Calculated properties

Task: estimate the PET-OMat-S (machine-learned potential) result for cubic RbTcF6 in Fm-3m (ε_biax = +3% in the (110) plane).
Answer: energy relative to the unstrained cell 2.559 meV/atom and mean in-plane stress, positive in tension 0.502 GPa

Task: estimate the r2SCAN+D3(BJ) result for C4O6 in P21/c (at 8 GPa).
Answer: lattice constant a 4.367 Å, lattice constant b 5.292 Å, lattice constant c 8.384 Å, density 2.704 g/cm³, mean distance to the nearest neighbour 1.274 Å and shortest distance from O to its first shell of neighbours 1.186 Å